DFT results

## PrSF (P4/nmm, No. 129)
DFT (PBEsol) results
remark: without LO-TO splitting
highest Γ-point phonon frequency: 316 cm^-1

## GaBP2 (R3m), +3% biaxial strain in the (0001) plane
evGW@r2SCAN results
computed Eg: 1.66 eV

## ZrCuGa2 (P4/mmm), at 1.5 GPa
r2SCAN+SOC results
density of states within about 0.2 eV of the Fermi energy: 0.328 states/eV per atom
mean Fermi speed: 6.416 10⁵ m/s

## TaNi2Si2 (I4/mmm)
r2SCAN+rVV10 results
density of states within about 0.2 eV of the Fermi energy: 0.459 states/eV per atom

## CsKSb2SSe3 (P1, No. 1)
LAK results
computed Eg: 1.72 eV

## potassium lithium tin selenide K2Li2SnSe4 (C2/m, No. 12)
SOGGA results
computed Eg (direct): 0.363 eV

## Ag2SnSSe2 (Cmc21, No. 36)
r2SCAN meta-GGA results
remark: doubtful: the gap is so narrow that the bands may be inverted
electron effective mass: 0.07 m_e

## LuCuGa intermetallic (P63/mmc, No. 194)
HSE06 hybrid DFT results
density of states within about 0.2 eV of the Fermi energy: 0.361 states/eV per atom
G_VRH: 56.99 GPa
polycrystalline Young's modulus (Hill): 140.0 GPa
c11: 188.2 GPa
c12: 51.83 GPa
c13: 51.62 GPa

## BaCa2PBi (P4mm)
DFT (PBEsol) results
heat of formation: -0.99 eV/atom

## strontium scandium silver telluride SrScAgTe3 (Cmcm, No. 63)
r2SCANh results
computed Eg: 1.22 eV

## In4GaP4Sb (Imm2, No. 44), at 4.5 GPa
r2SCAN meta-GGA results
atomic volume: 24.7 Å3/atom

## bismuth niobium oxide BiNbO4 (I41/a, No. 88)
mBEEF results
remark: doubtful: it includes the strain energy of another functional's geometry
heat of formation: -2.30 eV/atom